L10 IrTa; DFT-r2SCAN; near-Fermi-level density of states (DOS, window half-width ≈ 0.2 eV) 0.701 states/eV per atom; Fermi velocity averaged over the Fermi surface 6.607 10⁵ m/s
C40 titanium disilicide (0001) (P6222, No. 180), 4.4 Å film; DFT-PBEsol; near-Fermi-level density of states (DOS, window half-width ≈ 0.2 eV) 0.763 states/eV per atom
tetragonal V2TiN (100) (P4/nmm, No. 129), 7.5 Å film; r²SCAN+D3(BJ)-ATM; near-Fermi-level density of states (DOS, window half-width ≈ 0.2 eV) 0.916 states/eV per atom
hexagonal SnCuZr (11-20) (P-6m2, No. 187), 4.4 Å film; DFT-r2SCAN; near-Fermi-level density of states (DOS, window half-width ≈ 0.2 eV) 0.718 states/eV per atom
tetragonal SnCrO4 (I-4m2, No. 119); DFT-r2SCAN; near-Fermi-level density of states (DOS, window half-width ≈ 0.2 eV) 0.115 states/eV per atom; degree of spin polarisation around EF 100 %; highest spin magnetic moment among all atomic sites 1.948 μB
rhombohedral Ni6Nb2Ta5 (10-11) (R-3m, No. 166), 12.5 Å film; DFT-HSE06; near-Fermi-level density of states (DOS, window half-width ≈ 0.2 eV) 0.706 states/eV per atom
Au5Zn2Ga2, (001) film, about 10 Å thick (on the ordered crystal's own axes); DFT (LDA) (remark: doubtful); near-Fermi-level density of states (DOS, window half-width ≈ 0.2 eV) 0.248 states/eV per atom
Ni3Si4 (C2/m); r²SCAN+rVV10; near-Fermi-level density of states (DOS, window half-width ≈ 0.2 eV) 0.312 states/eV per atom
FeHf4, (100) slab, about 12 Å thick; DFT-HSE06; near-Fermi-level density of states (DOS, window half-width ≈ 0.2 eV) 0.662 states/eV per atom; degree of spin polarisation around EF 10.14 %; highest spin magnetic moment among all atomic sites 1.769 μB
InCu2Zr, (110) slab, about 9 Å thick; DFT-r2SCAN; near-Fermi-level density of states (DOS, window half-width ≈ 0.2 eV) 0.457 states/eV per atom
LaIn3Bi2 (C2/c), (001) surface, 18.4 Å film; optPBE-vdW; near-Fermi-level density of states (DOS, window half-width ≈ 0.2 eV) 0.450 states/eV per atom
tetragonal Mo5NbTa4 (110) (P4/mmm, No. 123), 4.5 Å film; r²SCAN+D3(BJ)-ATM+SOC (remark: doubtful); near-Fermi-level density of states (DOS, window half-width ≈ 0.2 eV) 1.298 states/eV per atom